Formula & Symmetry & Case & Functional & Volume per atom [Å³ per atom] \\
\hline
NaBiTe$_{2}$ & P4/mmm, tetragonal & - & MACE-MPA-0 (machine-learned potential) & 32.2 \\
Nb$_{4}$TaVC$_{2}$N$_{4}$ & Cm, monoclinic & +2% uniaxial strain along [100] & DFT-PBEsol & 10.6 \\
Ba$_{2}$ZrPbO$_{6}$ & Fm-3m, cubic & -1% biaxial strain in the (001) plane & DFT-PBE & 15.5 \\
Al4PAs2Sb & R3m & - & MACE-MPA-0 (machine-learned potential) & 23.9 \\